crystal & symmetry & functional & remark & electron effective mass [electron masses] \\
\hline
Na$_2$TlPO$_4$ & Imm2, No. 44 & r2SCAN & - & 0.71 \\
CdZnSnSe4 & I-4 & r2SCAN & - & 0.15 \\
MnHfF6 & R-3 & r²SCAN+rVV10 & doubtful: it relaxed to a cell whose proportions differ from the given one's by over 8% & 0.56 \\
ordered HgAs$_{1.5}$P$_{0.5}$ & Pc, No. 7 & HSE06 & - & 0.20 \\
In2PbCl6 & R3 & r2SCAN & doubtful: two programs disagree under PBEsol & 1.28 \\
ordered Mg$_{0.8}$Zn$_{0.2}$O & R$\bar{3}$m, No. 166 & r2SCAN & - & 0.41 \\
ZnV$_2$O$_6$ & Amm2, No. 38 & r2SCAN & - & 1.77 \\
ordered In$_{0.5}$Al$_{0.5}$As$_{0.75}$Sb$_{0.25}$ & Amm2, No. 38 & mBEEF & doubtful: the gap is so narrow that the bands may be inverted & 0.07 \\